Calculated properties

Crystal; Space group; Method; Result
Ti2Ni3Pt4; C2/m; r2SCAN meta-GGA; "mean Bader charge (Ti) 1.61 e; mean Bader charge (Ni) 0.02 e; mean Bader charge (Pt) -0.82 e"
Er5Bi3; Pnma; r2SCAN+rVV10; "mean Bader charge (Er) 1.11 e; mean Bader charge (Bi) -1.85 e"